1. clean Ru(0001), reaction Hf(NEtMe)4 → C12H31HfN4* + H* (by C-H scission; Hf(NEtMe)4 = tetrakis(ethylmethylamido)hafnium) at a full inhibitor layer of aniline (bound by aniline → C6H6N* + ½ H2; 1.9 per nm²), less one molecule per cell,, 1.57 nm² periodic slab model: r2SCAN+rVV10 Bader atomic charge of the Ru atom taking part in the reaction, at the transition state 0.04 e, Bader atomic charge of the C atom taking part in the reaction, at the transition state 0.26 e, Bader atomic charge of the H atom taking part in the reaction, at the transition state -0.03 e